Task: estimate the spin-polarised G0W0 from r²SCAN+U result for SrNi4O8 [R-3m] (start: r²SCAN+U).
Answer: margin from the conduction edge up to the lowest empty d level by G0W0 from r2SCAN+U 0.00 eV